Simulation summary

Crystal; Symmetry; Theory; Theoretical energy band gap [eV]
Pt2AgIn; P4/mmm; r²SCAN; 0.00
MoCd8Zn7Si16P32; I-4; HSE06; 1.34